[rev-vdW-DF2] nickel chloride (R-3m), constrained to the NiBr2 lattice (remark: doubtful): hole effective mass mh* harmonically averaged over directions = 1.514 m_e